Computed values

a-InGaZnO4 at a low density of 5.24 g/cm³, O atom (bonded to 1 In and 2 Ga; 3.10 Å from the defect) at an O vacancy holding two H (charge 0; as two H on metals; the missing O was bonded to 2 In and 2 Zn; nearest metals In at 1.9 Å, In at 2.2 Å, Zn at 2.3 Å, Zn at 2.3 Å and Ga at 3.4 Å) by r²SCAN (remark: such values missed their lab check; a learned potential made the glass) → NQCC C_Q for ¹⁷O 4.99 MHz, EFG tensor asymmetry 0.32